Simulation summary

compound	space group	experiment	theory	remark	E_form [eV/atom]
Se3TeZn4	I-42m	-	r2SCAN	-	-0.77
Ta-Nb compound Ta4Nb5	I4/mmm	-	SOGGA	doubtful: it includes the strain energy of another functional's geometry	0.01
La3Al5SnO14 (lanthanum aluminum tin oxide)	P321	-	PBEsol	-	-3.11
Sr-Rh-Ga compound Sr6RhGa2	P-62m	-	r2SCAN	-	-0.27
CGe3Sn4	Cm	-	PBEsol	-	0.33
La3ZnN (lanthanum zinc nitride)	R-3c	-	SCAN+rVV10	doubtful: it includes the strain energy of another functional's geometry	-0.85
PdAu2Sn3	R-3c	-	AM05	doubtful: it includes the strain energy of another functional's geometry	-0.23
Hf-Au compound HfAu5	C2/m	-	r2SCAN+SOC	doubtful: it includes the strain energy of another functional's geometry	-0.31
La-Pt-Pd compound La2PtPd2	Immm	-	LDA	doubtful: it includes the strain energy of another functional's geometry	-0.83
Al2O5Si	Cmcm	Al2O5Si (phase not stated): formation enthalpy -619.5 kcal/mol (298 K)	r2SCAN	-	-3.10
Nb3S4 (niobium sulfide)	P-3m1	-	LDA	doubtful: it includes the strain energy of another functional's geometry	-1.33
Ir-Ni compound IrNi2	I4/mmm	-	LDA	doubtful: it includes the strain energy of another functional's geometry	0.06
Ba2Cu2HfS5	C2/m	-	r2SCAN+rVV10	-	-1.74
P3Sc4Te	P6_3/mmc	-	r2SCAN	-	-1.68
Ca-Ru-Cu-Zn compound Ca2RuCuZn6	C2/m	-	MS-B86bl	doubtful: it includes the strain energy of another functional's geometry	-0.10
Ba6GaSb2 (barium gallium antimonide)	P-62m	-	MS-PBEl	doubtful: it includes the strain energy of another functional's geometry	-0.68
Ag-Zn-In-Ga compound Ag4Zn4In3Ga	P3m1	-	PET-MAD-S 1.6 (machine-learned potential)	-	0.04
Mg-Bi compound Mg5Bi	R32	-	MACE-MPA-0 (machine-learned potential)	-	-0.03
CaRh2GaGe (calcium rhodium gallium germanide)	I4mm	-	MACE-MPA-0 (machine-learned potential)	-	-0.78
Y-Pd-Ag compound Y3PdAg2	P4/mmm	-	r2SCAN+SOC	-	-0.53
MnSbTe	P2_1/c	-	PBEsol	-	-0.12
Sr6Se2Te3S	Cm	-	PBEsol	doubtful: it relaxed to a cell whose proportions differ from the given one's by over 8%	-1.90
Ba2LaAcO4I2	Amm2	-	optPBE-vdW	-	-3.09
Rb2LiIrH6 (rubidium lithium iridium hydride)	P-3m1	-	PBEsol	-	-0.47
MgLa3Ce3Sn	P-4m2	-	HSE06	doubtful: it includes the strain energy of another functional's geometry	-0.47
Cs2ZnSbH	P21/m	-	PBEsol	-	-0.34
Ge2SeTe	Pmc2_1	-	rev-vdW-DF2	-	-0.14
La2FeZnC (lanthanum iron zinc carbide)	P4/mmm	-	HSE06	-	0.07
Y-Sc-Zr-Cu compound YScZr6Cu4	I4mm	-	AM05	doubtful: it includes the strain energy of another functional's geometry	-0.09
Hf4Si3Ge	Pm-3m	-	RPA@r2SCAN	-	-0.50
Zr-Ti-Co-Pd compound ZrTiCoPd	P4mm	-	PET-OMat-S (machine-learned potential)	-	-0.48
AlB2Ga2P5	Cm	-	PBEsol	-	-0.29